Task: estimate the DD-PBE0 on HSE06 geometries result for the point defect W_Zr in baddeleyite (ZrO2) (charge +1, spin 1/2, about C1 symmetry, nucleus: Zr with 7 O at 2.04 to 2.27 Å, 3.33 Å from the atom with the most spin) (remark: not checked against measurements).
Answer: CQ(⁹¹Zr) -25.0 MHz